[MACE-MPA-0 (machine-learned potential)] Ni₅InCu₄Bi₂ (Cm): min. optical phonon freq. at Γ (imag. as negative) = 62.48 cm⁻¹